First-principles data

With LAK, we obtain for Ga3AlBa2O8 (P3) (remark: doubtful: it includes the strain energy of another functional's geometry) an E_mix (ref. BaAl2O4 and BaGa2O4, both P6322) of 2.355 meV atom⁻¹. Calculations on GaAl3Ba2O8 (P3) with HSE06 hybrid DFT (remark: doubtful: the cell and its end members may not have kept one structure) yield an E_mix (ref. BaAl2O4 and BaGa2O4, both P6322) of 1.460 meV atom⁻¹.